{"compound": "monoclinic P21/c HfO2 co-doped with Sr (6.25%) and Mo (6.25%) on the cation sublattice", "system": "fully relaxed, single Hf28Sr2Mo2O64 SQS", "method": "DFT-PBEsol", "remark": "not checked against measurements", "average ion-clamped dielectric constant ε∞": 5.23}
{"compound": "ZrO2 in the tetragonal P42/nmc phase with 6.25% tin substitution on the cation sublattice", "system": "on a (111) polar-phase template at +2% epitaxial strain, in its own energetically favored orientation, one Zr30Sn2O64 quasirandom configuration", "method": "DFT-PBEsol", "remark": "not checked against measurements; the tetragonal cell is distorted, and is tetragonal only on average", "average ion-clamped dielectric constant ε∞": 5.46}
{"compound": "polar Pca2₁ phase of HfO2 with 6.25 cat.% Si and 6.25 cat.% Ti", "system": "fully relaxed, single Hf28Si2Ti2O64 SQS", "method": "DFT-r2SCAN", "remark": "not checked against measurements; the polar phase is strongly distorted", "average ion-clamped dielectric constant ε∞": 4.68}
{"compound": "Al/Mo co-doped tetragonal Hf0.5Zr0.5O2 (P42/nmc) with 12.5% Al and 6.25% Mo on the cation sites", "system": "fully relaxed, single Hf13Zr13Al4Mo2O64 SQS", "method": "DFT-HSE06", "remark": "not checked against measurements; the tetragonal cell is distorted, and is tetragonal only on average", "average ion-clamped dielectric constant ε∞": 4.50}
{"compound": "Y,H-codoped polar orthorhombic ZrO2 (Pca2₁) with Y on 6.25% of cation sites and H on 3.12% of anion sites", "system": "fully relaxed, single Zr30Y2O62H2 SQS", "method": "DFT (LDA)", "remark": "not checked against measurements", "average ion-clamped dielectric constant ε∞": 5.45}
{"compound": "O-deficient, Sc-doped monoclinic Hf0.75Zr0.25O2 (P21/c), 12.5% of cation sites holding Sc and 3.12% of O sites empty for charge neutrality", "system": "fully relaxed, single Hf21Zr7Sc4O62 SQS", "method": "r2SCAN+rVV10", "remark": "not checked against measurements", "average ion-clamped dielectric constant ε∞": 4.57}
{"compound": "O-deficient, Ho-doped monoclinic HfO2 (P21/c), 18.8% of cation sites holding Ho and 4.69% of O sites empty for charge neutrality", "system": "fully relaxed, single Hf26Ho6O61 SQS", "method": "DFT-PBEsol", "remark": "not checked against measurements", "average ion-clamped dielectric constant ε∞": 4.76}
{"compound": "polar Pca2₁ phase of HfO2 with 12.5 cat.% Sc and 6.25 cat.% Mo", "system": "fully relaxed, single Hf26Sc4Mo2O64 SQS", "method": "DFT (LDA)", "remark": "not checked against measurements", "average ion-clamped dielectric constant ε∞": 5.48}
{"compound": "Al,Cl-codoped polar orthorhombic Hf0.5Zr0.5O2 (Pca2₁) with Al on 6.25% of cation sites and Cl on 3.12% of anion sites", "system": "fully relaxed, single Hf15Zr15Al2O62Cl2 SQS", "method": "DFT (LDA)", "remark": "not checked against measurements", "average ion-clamped dielectric constant ε∞": 5.25}
{"compound": "monoclinic (P21/c) ZrO2 with Al on 3.12% of the cation sites and Cl on 1.56% of the anion sites", "system": "stress-free, one quasi-random Zr31AlO63Cl cell", "method": "DFT-r2SCAN", "remark": "not checked against measurements", "average ion-clamped dielectric constant ε∞": 4.81}
{"compound": "monoclinic (P21/c) Hf0.5Zr0.5O2 with Al on 3.12% of the cation sites and H on 1.56% of the anion sites", "system": "stress-free, one quasi-random Zr16Hf15AlO63H cell", "method": "DFT-r2SCAN", "remark": "not checked against measurements", "average ion-clamped dielectric constant ε∞": 4.66}
{"compound": "Ge/Ce co-doped tetragonal Hf0.5Zr0.5O2 (P42/nmc) with 6.25% Ge and 6.25% Ce on the cation sites", "system": "fully relaxed, single Hf14Zr14Ge2Ce2O64 SQS", "method": "DFT-HSE06", "remark": "not checked against measurements", "average ion-clamped dielectric constant ε∞": 4.65}
{"compound": "polar Pca2₁ phase of HfO2 with 6.25 cat.% Y and 3.12 cat.% Mo", "system": "fully relaxed, single Hf29Y2MoO64 SQS", "method": "DFT-r2SCAN", "remark": "not checked against measurements", "average ion-clamped dielectric constant ε∞": 4.80}
{"compound": "polar orthorhombic (Pca21) Hf0.5Zr0.5O2 with Gd on 12.5% of the cation sites and F on 6.25% of the anion sites", "system": "stress-free, one quasi-random Hf14Zr14Gd4O60F4 cell", "method": "DFT-PBEsol", "remark": "not checked against measurements", "average ion-clamped dielectric constant ε∞": 5.09}
{"compound": "polar Pca2₁ phase of Hf0.5Zr0.5O2 with 6.25 cat.% Mg and 12.5 cat.% Nb", "system": "fully relaxed, single Hf13Zr13Nb4Mg2O64 SQS", "method": "DFT-PBEsol", "remark": "not checked against measurements", "average ion-clamped dielectric constant ε∞": 5.47}
{"compound": "polar orthorhombic (Pca21) ZrO2 with Si on 3.12% of the cation sites and Ti on 3.12% of the cation sites", "system": "stress-free, one quasi-random Zr30SiTiO64 cell", "method": "DFT-HSE06", "remark": "not checked against measurements; the polar phase is strongly distorted", "average ion-clamped dielectric constant ε∞": 4.65}